[HSE06 on r2SCAN geometries] underdense amorphous InGaZnO4 of density 4.75 g/cm³, In atom (bonded to 5 O at 2.06 to 2.40 Å), melt-quench model no. 5, without defects (remark: such values missed their lab check, which had only other elements; a learned potential made the glass): ¹¹⁵In NQCC (C_Q) = 174 MHz
[LAK on r2SCAN geometries] amorphous In-Ga-Zn oxide (In:Ga:Zn = 3:1:2), In atom (bonded to 6 O; 3.56 Å from the defect) at an O vacancy (charge +2; the missing O was bonded to 3 In and 1 Ga; nearest metals Ga at 2.2 Å, In at 2.3 Å, In at 2.4 Å, In at 2.5 Å and Zn at 3.2 Å) (remark: such values missed their lab check, which had only other elements; a learned potential made the glass): ¹¹⁵In NQCC (C_Q) = 190 MHz
[r²SCAN] a-In-Ga-O (cation ratio In:Ga = 3:1), In atom (bonded to 5 O; to 6 O without the defect; 2.97 Å from the defect) at an O vacancy holding two H (charge +2; as one H on metal and a hydroxyl; the missing O was bonded to 3 In; nearest metals In at 1.8 Å, In at 2.2 Å, In at 2.3 Å, In at 3.7 Å and In at 3.7 Å) (remark: such values missed their lab check, which had only other elements; a learned potential made the glass): ¹¹⁵In NQCC (C_Q) = 234 MHz, electric field gradient asymmetry parameter = 0.61